Q: What does r²SCAN give for an O atom (bonded to 2 In and 1 Zn; 3.04 Å from the defect) at interstitial H (charge -1; as H on metal; nearest metals Zn at 1.7 Å, In at 1.9 Å, Zn at 3.0 Å, Ga at 3.3 Å and Ga at 3.5 Å) in low-density amorphous InGaZnO4 (5.53 g/cm³) (remark: such values missed their lab check; a learned potential made the glass; usually not the lowest form at this charge)?
A: The quadrupole coupling C_Q of ¹⁷O is 3.83 MHz and the field-gradient asymmetry η is 0.87.